DFT results

| crystal | case | functional | remark | result |
|---|---|---|---|---|
| interstitial oxygen in low-density amorphous InGaZnO4 (5.24 g/cm³) | at the position where it settles into a peroxide moiety at charge 0, one O bridging In atoms at 2.15 and 2.43 Å, the other bridging In atoms at 2.15 and 2.23 Å | HSE06 (relaxed in HSE06) | a learned potential made the glass; not checked against measurements, and a related check on crystals missed; one site in one model; includes a lasting rearrangement of the glass | effective correlation energy U -0.89 eV |
| the gas-phase ligand exchange GeCl4 + SiH(CH3)3 → GeHCl3 + SiCl(CH3)3 | - | transition-state theory with Eckart tunneling on r2SCAN-D4//ωB97X-D3(BJ) | not checked against measurements | log10 of the rate constant in cm³ molecule⁻¹ s⁻¹ (100 °C, high-pressure limit) -33.0; log10 of the rate constant in cm³ molecule⁻¹ s⁻¹ (200 °C, high-pressure limit) -29.0; log10 of the rate constant in cm³ molecule⁻¹ s⁻¹ (300 °C, high-pressure limit) -26.4; log10 of the rate constant in cm³ molecule⁻¹ s⁻¹ (400 °C, high-pressure limit) -24.6 |
| F at the Σ19 (116)[1-10] STGB in bcc Mo | one segregated atom for every 0.61 nm² of boundary | DFT (r2SCAN) | only its sign was checked against measurements | Rice-Wang change in the work of separation per solute atom (negative if embrittling) (solute at its most stable site on either fracture surface) -2.57 eV; change in the work of separation per area (solute at its most stable site on either fracture surface) -0.67 J/m² |
| β-Si3N4(0001) with 6.0 NH2 and 6.0 NH per nm² | N atom (in F4H2NW; bonded to 2 H and W) of the adsorbed product of the step N-WF5* + NH3 → N-WF4(NH2)* + HF (earlier: WF6 binds at N-H and loses F as HF), coverage 0.67 per nm² | HSE06 ΔSCF on r2SCAN+rVV10 geometries | not checked against measurements; the product may have lower forms | core-level N 1s binding-energy shift (relative to N bonded to 3 H in gaseous NH3) -3.38 eV |
| transition state of the gas-phase reaction HfCp2Cl2 + Si(NH2)3 → HfCp2Cl + SiCl(NH2)3 | doublet path; second reactant: a molecular model of a K centre, which is a threefold Si with an unpaired electron; surface modeled: silicon nitride | ωB97X-D3(BJ) | - | Hf-Cl distance (breaking bond) 2.41 Å; Hf-Cl Mayer bond order (breaking bond) 0.91; Si-Cl distance (forming bond) 2.82 Å; Si-Cl Mayer bond order (forming bond) 0.24 |
| the reaction cyclo[CH2CH2CH2CH2CH]* → cyclo[CH2CH2CH2CHCH]* + H* on Ru(10-15) | - | harmonic transition-state theory on r2SCAN+rVV10//rev-vdW-DF2 | the same calculation in rev-vdW-DF2 missed its lab check on barriers | log10 of the forward rate constant in s⁻¹ (200 °C) 13.0; log10 of the forward rate constant in s⁻¹ (300 °C) 13.0; log10 of the forward rate constant in s⁻¹ (400 °C) 13.0; log10 of the backward rate constant in s⁻¹ (300 °C, per site at unit coverages) 6.7 |
| one scandium atom on a suspended hexagonal BN single layer containing a double vacancy | - | r2SCAN+rVV10 | this method missed its lab check | binding energy (at its deepest site, against the free atom, positive if bound) 8.56 eV; energy relative to the free atom (at the transition state for passing through) -7.65 eV; energy relative to bulk Sc (at its deepest site) -4.36 eV; energy relative to bulk Sc (at the transition state for passing through) -3.45 eV; energy relative to an adatom on the pristine sheet (at its deepest site) -7.91 eV; energy relative to an adatom on the pristine sheet (at the transition state for passing through) -7.00 eV |
| baddeleyite-type hafnia | Al–Al complex (Al(Hf)–Al(Hf)), charge -2, atom: O with 1 Al at 1.92 Å and 2 Hf at 2.11 to 2.15 Å, 1.9 Å from the defect | HSE06 ΔSCF on r2SCAN geometries | such values missed their lab check | core-level O 1s binding-energy shift (relative to the same site in the perfect crystal) -1.08 eV; core-level O 1s binding-energy shift (relative to the mean over O's sites in the perfect crystal) -0.82 eV |